First-principles data

AlCu (space group P4/mmm) was studied in DFT-r2SCAN (remark: doubtful: the cell and its end members may not have kept one structure), where its ΔH$_{mix}$ from the Fm-3m end members Cu and Al equals -172.5 meV per atom.